Calculated properties

Within DFT (r2SCAN), an O atom (bonded to 1 In and 2 Ga; 3.46 Å from the defect) at an O vacancy holding one H (charge +1; as H on metal; the missing O was bonded to 2 In and 1 Zn; nearest metals In at 2.1 Å, In at 2.1 Å, Zn at 2.7 Å, Zn at 3.6 Å and Zn at 3.6 Å) in low-density a-InGaZnO4 (ρ = 5.53 g/cm³) (remark: such values missed their lab check; a learned potential made the glass) is found to have a quadrupole coupling C_Q of ¹⁷O of 5.58 MHz and a field-gradient asymmetry η of 0.08.